DFT results

interstitial O near the interface of Al2O3 on cation-terminated In0.5Ga0.5As(001) (0.7 Å into the In0.5Ga0.5As from interface 2, the lower cation-terminated (001) face of In0.5Ga0.5As against Al2O3, bonded to 1 As + 1 In at charge +2, bonded to 1 Al + 1 Ga + 1 In at charge -2) was studied in HSE (remark: one site in one model; a metastable level; includes a wider rearrangement of the stack; the defect moves or rebonds away from this site; not converged with the cell's size; a charge may be bound only by the small cell; its depth differs with its charge; this method missed its lab check; includes rebonding), where its position of the vertical -1 → -2 level above the top of the valence band of In0.5Ga0.5As equals 0.81 eV, its Franck-Condon shift in the final state of the -1 → -2 charge transition equals 0.75 eV and its 1D configuration coordinate offset ΔQ, charge states -1/-2 equals 5.5 amu^½ Å.
Within HSE, a missing indium atom near the interface of In0.5Ga0.5As coherently grown on InP(001) (3.7-Å depth into InP relative to interface 1, bonded to 4 P atoms) (remark: one site in one model; one charge is only metastable; the defect moves or rebonds away from this site; this method missed its lab check; includes rebonding) is found to have a position of the vertical +1 → 0 level above the top of the valence band of In0.5Ga0.5As of 1.22 eV, a Franck-Condon shift in the final state of the +1 → 0 charge transition of 0.51 eV, a position of the vertical 0 → +1 level above the top of the valence band of In0.5Ga0.5As of 0.33 eV, a Franck-Condon shift in the final state of the 0 → +1 charge transition of 0.37 eV and a 1D configuration coordinate offset ΔQ, charge states +1/0 of 25.6 amu^½ Å.